First-principles data

reaction Rh(MeCp)(chd)* → Rh(chd)* + (MeCp)* on Rh(111) precovered with 5.7 NH per nm², 1.57 nm² cell, chd: 1,3-cyclohexadiene / rev-vdW-DF2 (remark: the barrier may be far too high, as the path may not begin at the reactant's lowest pose; DFT didn't follow the whole path) / TS Rh···C distance (bond cleavage) 2.95 angstrom / TS imaginary mode frequency with a frozen slab (absolute value) 56 1/cm / total net Bader charge of the adsorbed species in the TS geometry 0.06 e / ZPVE correction to the forward barrier height -0.03 eV